{"formula": "triclinic TeS", "sg": "P1", "case": "external pressure of 0.5 GPa", "xc": "PBEsol", "remark": "doubtful", "minimum first-shell distance around S [Å]": 2.098}
{"formula": "BaZnSb2", "sg": "P4/nmm", "case": "+1.6% biaxial strain in the (001) plane", "xc": "MS-B86bl", "remark": "doubtful", "density of states within about 0.2 eV of the Fermi energy [states/eV per atom]": 0.159}
{"formula": "triclinic Sr₂Se₃", "sg": "P1̄", "xc": "LDA", "remark": "doubtful", "average electronic part of the relative permittivity": 8.337, "polarization-averaged long-wavelength refractive index": 2.887}
{"formula": "trigonal Co₆NiTi₂Si₂", "sg": "P3m1", "xc": "r2SCAN", "formation energy per atom [eV atom⁻¹]": -0.19}
{"formula": "tetragonal GeSiC", "sg": "I4̄m2", "case": "+3% (001) biaxial strain", "xc": "GFN1-xTB (tight binding)", "mean atomic volume [Å3/atom]": 15.5}
{"formula": "TiBi2AlO6", "sg": "R3", "xc": "MACE-MPA-0 (machine-learned potential)", "lowest Γ-point phonon frequency excluding acoustic modes (imaginary reported as negative) [1/cm]": 72.33}
{"formula": "tetragonal Ir₃Co", "sg": "I4/mmm", "case": "ε_[001] = +2%, uniaxial", "xc": "PBEsol", "mean atomic volume [Å3/atom]": 13.3}
{"formula": "rhombohedral Bi₂S₂Se", "sg": "R3m", "xc": "HSE06+D3(BJ)", "CBM effective mass [m₀]": 0.19}